crystal; space group; case; method; e²qQ/h for ⁶⁹Ga [MHz]; spin density integrated over the atom's Voronoi cell [electrons]
β-Ga2O3; -; Ca-F pair (Ca(Ga)–F(O)), charge +1, spin 1/2, on the O site with 3 Ga at a mean 1.91 Å and the Ga site with 6 O at a mean 2.00 Å, about C1 symmetry, nucleus: Ga with 4 O at 1.80 to 1.90 Å, 1.9 Å from the atom with the most spin; PBEsol on HSE06 geometries; 26.8; -0.003
wurtzite GaN; P63mc; S on N's site next to a vacancy of Ga, charge -1, spin 1/2, about C1 symmetry, nucleus: Ga with 4 N at 1.93 to 1.96 Å, 1.93 Å from the atom with the most spin; DD-PBE0 on HSE06 geometries; 14.2; -0.004